Computed values

[DFT-PBEsol] NaAlSe₂O₈ [C2/m]: calculated band gap = 3.14 eV
[HSEsol+SOC] TiZrNi2 [Amm2]: calculated band gap = 0.00 eV
[PBEsol+DMFT] Ni₃Au₃Ag₂ [Fmm2]: calculated band gap = 0.00 eV
[DFT-HSE06] Cs₂Bi₂O₅ [P1], uniaxial strain ε = -1.5% along [100]: calculated band gap = 2.43 eV
[AM05] HfWZr₂C₄ [Pmmm]: calculated band gap = 0.00 eV
[RS-DDH] BaLaCuS₂Se [Cmcm]: calculated band gap = 2.40 eV
[HSE06+D3(BJ)] Mo₃S₂SeTe₃ [Cm]: calculated band gap = 1.16 eV
[r²SCAN+rVV10] LaMnBiO₆ [P312] (remark: not the ground state): calculated band gap = 1.83 eV